surface of amorphous HfO2, initially bare, with 2.5 HCl per nm² added, recoil ejection of Hf from the surface, kick along the outward normal to the Hf atom, which has 5 Hf-O and 2 Hf-Cl bonds to the surface and lies 1.56 Å below the highest atom, 1.19 nm² cell at 0 K, one trajectory after a recoil of 19.06 eV, the departing fragment being the kicked atoms with any ligands that hung on them, less any that have broken away; r2SCAN molecular dynamics (remark: may be off, as the trajectory didn't conserve energy well; a learned potential made the glass); rise of the departing fragment at 131.8 fs 3.51 Å; rise of the departing fragment at 185.8 fs 4.01 Å; rise of the departing fragment at 230.8 fs 4.52 Å; rise of the departing fragment at 263.33 fs 5.00 Å; rise of the departing fragment at 305.67 fs 5.50 Å
initially adsorbate-free W(110) slab with H added at an areal density of 4.7 nm⁻², recoil ejection of WH from the surface, single trajectory, E_recoil = 11.4 eV, whole-group kick of WH (shared ligands counted) outward along the normal, 10 W-W + 1 W-H + 2 H-W anchoring bonds, W depth 1.11 Å below the highest atom, 0.85 nm² cell at 0 K, departing fragment = kicked atoms + attached ligands − anything broken off; r2SCAN molecular dynamics; rise of the departing fragment at 164.76 fs 3.50 Å; rise of the departing fragment at 217.18 fs 4.01 Å; rise of the departing fragment at 277.25 fs 4.51 Å
HF-modified (5.5 nm⁻²) reconstructed a-SiO2 surface with free OH, recoil ejection of H from the surface, kick along the outward normal to the H atom and not to its ligands, which has 1 H-F bond to the surface or its ligands and lies 2.42 Å below the highest atom, 1.45 nm² cell at 0 K, one trajectory after a recoil of 6.378 eV, the departing fragment being the kicked atoms with any ligands that hung on them, less any that have broken away; r2SCAN molecular dynamics (remark: a learned potential made the glass); rise of the departing fragment at 35.71 fs 0.50 Å
bare rutile GeO2(110), recoil ejection of Ge from the surface, kick along the outward normal to the Ge atom, which has 6 Ge-O bonds to the surface and lies 1.09 Å below the highest atom, 1.07 nm² cell at 0 K, one trajectory after a recoil of 9.053 eV, the departing fragment being the kicked atoms with any ligands that hung on them, less any that have broken away; r2SCAN molecular dynamics (remark: may be off, as the trajectory didn't conserve energy well); rise of the departing fragment at 195.11 fs 3.52 Å
initially adsorbate-free Cu(111) slab with H added at an areal density of 6.1 nm⁻², recoil ejection of CuH from the surface, single trajectory, E_recoil = 5.365 eV, whole-group kick of CuH (shared ligands counted) outward along the normal, 9 Cu-Cu + 1 Cu-H + 2 H-Cu anchoring bonds, Cu depth 0.94 Å below the highest atom, 0.66 nm² cell at 0 K, departing fragment = kicked atoms + attached ligands − anything broken off; r2SCAN molecular dynamics; rise of the departing fragment at 13.99 fs 0.55 Å; rise of the departing fragment at 27.11 fs 1.04 Å; rise of the departing fragment at 40.22 fs 1.52 Å; rise of the departing fragment at 55.62 fs 2.01 Å; rise of the departing fragment at 75.42 fs 2.53 Å; rise of the departing fragment at 99.62 fs 3.02 Å
reconstructed amorphous InGaZnO4 with OH, recoil ejection of Zn from the surface, kick along the outward normal to the Zn atom, which has 4 Zn-O bonds to the surface and lies 1.66 Å below the highest atom, 1.16 nm² cell at 0 K, one trajectory after a recoil of 14.99 eV, the departing fragment being the kicked atoms with any ligands that hung on them, less any that have broken away; r2SCAN molecular dynamics (remark: a learned potential made the glass); rise of the departing fragment at 70.69 fs 3.51 Å; rise of the departing fragment at 90.19 fs 4.02 Å; rise of the departing fragment at 111.19 fs 4.52 Å; rise of the departing fragment at 154.89 fs 5.00 Å